Computed values

Mn2Co3Au3 (Pmmm) was studied in GGA-PBEsol, where its volume equals 13.5 Å^3/atom. Within rev-vdW-DF2, monoclinic MnTiTe4 (C2/m) is found to have a volume of 26.0 Å^3/atom. Within GGA-PBEsol, monoclinic W3ZrO8 (Cm) is found to have a volume of 12.7 Å^3/atom. Within GGA-PBEsol, orthorhombic Ag2Ir2Ca3SrN2 (Pmna) is found to have a volume of 19.5 Å^3/atom.